Task: estimate the r²SCAN with HSE06 band edges result for Ga vacancy in GaAl3P4 (P-43m) (in the growth that favours it most) (remark: further charges may be stable).
Answer: formation energy with Fermi level in mid gap 3.64 eV

Task: estimate the r²SCAN with HSE06 band edges result for a Dy substitutional on Ca (Dy_Ca) in In2Ca3Si3O12 garnet (growth conditions giving the lowest defect formation energy) (remark: further charges may be stable).
Answer: formation energy with Fermi level in mid gap -0.59 eV

Task: estimate the r²SCAN with HSE06 band edges result for C on O's site in BaSi4O9 (P-6c2) (site 6k at 0.4 0.26 0.25, in the growth that favours it most) (remark: further charges may be stable).
Answer: formation energy with Fermi level in mid gap 4.11 eV

Task: estimate the r²SCAN with HSE06 band edges result for interstitial H in pyrite-type CdS2 (Pa-3) (in the growth that favours it most).
Answer: formation energy with Fermi level in mid gap 0.97 eV

Q: What does r²SCAN+rVV10 with HSE06 band edges give for the Cd vacancy (V_Cd) in ZnCdSe2 (Pmn21) (growth conditions giving the lowest defect formation energy) (remark: further charges may be stable)?
A: The formation energy with Fermi level in mid gap is 1.30 eV.

Q: What does r²SCAN with HSE06 band edges give for a Li interstitial defect (Li_i) in kieserite (MgSO4·H2O) (growth conditions giving the lowest defect formation energy) (remark: further charges may be stable)?
A: The formation energy with Fermi level in mid gap is 1.52 eV.

Task: estimate the r²SCAN with HSE06 band edges result for the Ba vacancy (V_Ba) in La2BaO4 (Fd-3m) (growth conditions giving the lowest defect formation energy).
Answer: formation energy with Fermi level in mid gap 1.85 eV

Task: estimate the r²SCAN+rVV10 with HSE06 band edges result for antisite Ag on the Hg sublattice (Ag_Hg) in silver mercuric iodide (P-42m) (chemical potentials set by the host's decomposition products) (remark: further charges may be stable).
Answer: formation energy with Fermi level in mid gap 0.38 eV

Task: estimate the r²SCAN with HSE06 band edges result for interstitial Se in CdZn4Se5 (R3m) (in the growth that favours it most).
Answer: formation energy with Fermi level in mid gap 2.12 eV

Q: What does r²SCAN with HSE06 band edges give for Si vacancy in Mg2GeSiN4 (Pmn21) (in the growth that favours it most) (remark: further charges may be stable)?
A: The formation energy with Fermi level in mid gap is 7.11 eV.

Q: What does r²SCAN with HSE06 band edges give for a native O interstitial (O_i) in Ga2Ba4O7 (P21/c) (growth conditions giving the lowest defect formation energy) (remark: further charges may be stable)?
A: The formation energy with Fermi level in mid gap is 0.45 eV.

Task: estimate the r²SCAN with HSE06 band edges result for a F substitutional on O (F_O) in La2O4 (C2/m) (4i site, fractional coordinates 0.15, 0, 0.86, in equilibrium with the competing phases the host would decompose into) (remark: further charges may be stable).
Answer: formation energy with Fermi level in mid gap 0.36 eV

Task: estimate the r²SCAN+rVV10 with HSE06 band edges result for a native Se interstitial (Se_i) in PtTeSe4 (C2/m) (growth conditions giving the lowest defect formation energy) (remark: further charges may be stable).
Answer: formation energy with Fermi level in mid gap 0.94 eV

Q: What does r²SCAN with HSE06 band edges give for O on P's site in CdP4 (P21/c) (site 4e at 0.26 0.21 0.75, in the growth that favours it most)?
A: The formation energy with Fermi level in mid gap is 1.40 eV.

Q: What does r²SCAN with HSE06 band edges give for the Zn vacancy (V_Zn) in Zn2GeSiN4 (I-4) (2c position, (x, y, z) = (0, 0.5, 0.25), μi fixed by equilibrium with the crystal's decomposition products)?
A: The formation energy with Fermi level in mid gap is 4.35 eV.

Task: estimate the r²SCAN with HSE06 band edges result for Eu on Hf's site in HfS2 (Fd-3m) (in the growth that favours it most) (remark: further charges may be stable).
Answer: formation energy with Fermi level in mid gap 1.53 eV

Task: estimate the r²SCAN+rVV10 with HSE06 band edges result for the Sb vacancy (V_Sb) in AuNa2Sb (Cmcm) (growth conditions giving the lowest defect formation energy).
Answer: formation energy with Fermi level in mid gap 0.94 eV

Q: What does r²SCAN with HSE06 band edges give for O vacancy in SrSnSi3O9 (P-6c2) (site 6k at 0.42 0.29 0.25, in the growth that favours it most) (remark: further charges may be stable)?
A: The formation energy with Fermi level in mid gap is 2.84 eV.

Q: What does r²SCAN with HSE06 band edges give for an Al substitutional on Be (Al_Be) in BeLiN (P21/c) (growth conditions giving the lowest defect formation energy)?
A: The formation energy with Fermi level in mid gap is 1.03 eV.

Task: estimate the r²SCAN with HSE06 band edges result for a H interstitial defect (H_i) in barium tellurite (P21/m) (growth conditions giving the lowest defect formation energy).
Answer: formation energy with Fermi level in mid gap 0.46 eV

Task: estimate the r²SCAN with HSE06 band edges result for a Si substitutional on C (Si_C) in Sc4C3 (I-43d) (growth conditions giving the lowest defect formation energy).
Answer: formation energy with Fermi level in mid gap 2.07 eV

Task: estimate the r²SCAN with HSE06 band edges result for antisite O on the S sublattice (O_S) in Cu2BiLaO2S2 (P4mm) (1b position, fractional coordinates 0.5, 0.5, 0.83, optimal growth conditions for forming the defect).
Answer: formation energy with Fermi level in mid gap 1.26 eV

Task: estimate the r²SCAN with HSE06 band edges result for an erbium-on-palladium substitution in Ta2Pd3Se8 (Pbam) (Wyckoff position 4g (0.14, 0.28, 0), chemical potential limit giving the lowest defect formation energy).
Answer: formation energy with Fermi level in mid gap 1.64 eV

Task: estimate the r²SCAN with HSE06 band edges result for the O vacancy (V_O) in AgC3O5N5 (P21/c) (4e (0.1, 0.66, 0.47), μi from equilibrium with the host's decomposition phases) (remark: Its formation energy is below zero at every Fermi level, so either the crystal takes up this defect in bulk, or a competing phase that would limit it isn't listed).
Answer: formation energy with Fermi level in mid gap -1.16 eV